{"formula": "ZrAs", "sg": "P63/mmc", "case": "started as NiAs type", "xc": "SevenNet-0 (machine-learned potential)", "energy relative to the P63/mmc structure [meV/atom]": -1.32}
{"formula": "NbRu3", "sg": "Pmm2", "xc": "SevenNet-0 (machine-learned potential)", "energy relative to the P63/mmc structure [meV/atom]": 80.76}